Cu2InAlO4 (C2/m) by MACE-MPA-0+D3(BJ) (machine-learned potential) => formation energy -1.7 eV per atom